First-principles data

Within r2SCAN, oxygen on the nitrogen site (site 2 of 3) in Hf₃CN₂ (P2/m) (on 1 of 8 sublattice sites) is found to have a lattice parameter along the a axis of 5.578 angstrom, a unit cell dimension b of 3.226 angstrom, a cell length c of 7.877 angstrom, a mean distance between the dopant and its 6 nearest neighbours of 2.337 angstrom and a change in cell volume per atom of 0.076 %.
Within PBEsol, TaNbCN (P3m1) is found to have a lattice parameter along the a axis of 3.010 angstrom and a cell length c of 5.447 angstrom.
Within PBE, MoN (molybdenum mononitride) (P6₃/mmc) is found to have a lattice parameter along the a axis of 2.860 angstrom and a cell length c of 11.41 angstrom.
Within PBEsol, NbMoN₂ (Pmm2) is found to have a lattice parameter along the a axis of 2.834 angstrom, a unit cell dimension b of 2.888 angstrom and a cell length c of 5.006 angstrom.
Within PBE, MgZn₂O₃ (P2₁) is found to have a lattice parameter along the a axis of 3.296 angstrom, a unit cell dimension b of 5.266 angstrom and a cell length c of 8.677 angstrom.
GaVC2 (Cm) was studied in PBEsol, where its lattice parameter along the a axis equals 25.95 angstrom, its unit cell dimension b equals 3.278 angstrom and its cell length c equals 5.570 angstrom.
Within r2SCAN+D3(BJ), niobium on the tantalum site in TaMoS₂Se₂ (P6̄m2) (on 1 of 4 sublattice sites) is found to have a lattice parameter along the a axis of 3.316 angstrom, a cell length c of 12.56 angstrom, a mean distance between the dopant and its 6 nearest neighbours of 2.468 angstrom and a change in cell volume per atom of 0.021 %.
Within r2SCAN, HfB₂ (hafnium diboride) (P3̄m1) is found to have a lattice parameter along the a axis of 3.136 angstrom and a cell length c of 3.481 angstrom.
alpha-quartz beryllium fluoride (P3₁21) was studied in r2SCAN, where its lattice parameter along the a axis equals 4.670 angstrom, its cell length c equals 5.137 angstrom, its density equals 2.414 g/cm^3, its ⟨dNN⟩ equals 1.546 angstrom and its minimum interatomic distance equals 1.546 angstrom. In experiments on BeF2 (P3121), a = 4.75, c = 5.188 Å (quartz type). In experiments on BeF2 (amorphous, vitreous), the density is 2 g/cm³.
Within PBEsol, AlGaN₂ (P3m1) is found to have a lattice parameter along the a axis of 3.148 angstrom and a cell length c of 10.19 angstrom.
Within PBEsol, BaCO₃ (barium carbonate) (C2/m) is found to have a lattice parameter along the a axis of 7.359 angstrom, a unit cell dimension b of 5.259 angstrom, a cell length c of 8.739 angstrom and an interaxial angle β in the conventional cell of 113.8 degrees.
Mn substituting for Ga in wurtzite GaN (P63mc) (1 in 18) was studied in PBEsol, where its lattice parameter along the a axis equals 3.182 angstrom, its cell length c equals 5.192 angstrom, its mean distance between the dopant and its 4 nearest neighbours equals 1.961 angstrom and its change in cell volume per atom equals 0.115 %.
Within PBEsol, Cs₂PbSnBr₆ (P4/mmm) is found to have a lattice parameter along the a axis of 8.224 angstrom, a cell length c of 5.835 angstrom, a density of 4.507 g/cm^3, a ⟨dNN⟩ of 3.136 angstrom and an average bond length from Br to its 2 closest atoms of 2.911 angstrom.
Within PBE+D3(BJ), niobium on the molybdenum site (site 4 of 4) in Mo₄SSe₇ (P3m1) (25% Nb-doped) is found to have a lattice parameter along the a axis of 3.292 angstrom, a cell length c of 25.14 angstrom, a mean distance between the dopant and its 6 nearest neighbours of 2.569 angstrom and a change in cell volume per atom of 1.601 %.
In2BAlSb4 (P1) was studied in PBEsol, where its lattice parameter along the a axis equals 4.288 angstrom, its unit cell dimension b equals 7.503 angstrom, its cell length c equals 7.536 angstrom, its density equals 5.465 g/cm^3, its ⟨dNN⟩ equals 2.519 angstrom and its average bond length from B to its 4 closest atoms equals 2.398 angstrom.
Within PBEsol, PtNiAl3 (Cm) (under -0.5% of biaxial strain in the (11-20) plane) is found to have a lattice parameter along the a axis of 7.081 angstrom, a unit cell dimension b of 4.122 angstrom and a cell length c of 5.015 angstrom.